Simulation summary

## CdP2O6 (C2/c)
r2SCAN results
high-frequency dielectric constant: 2.59
ε_ionic: 3.49
real part of the refractive index: 1.61
optical anisotropy Δn: 0.020
sub-bandgap reflectance: 0.054
high-frequency polarizability α∞: 10.1 Å³ per formula unit

## orthorhombic CaHfO3
HSE06 results
high-frequency dielectric constant: 3.86
real part of the refractive index: 1.96
optical anisotropy Δn: 0.014
sub-bandgap reflectance: 0.106
high-frequency polarizability α∞: 7.40 Å³ per formula unit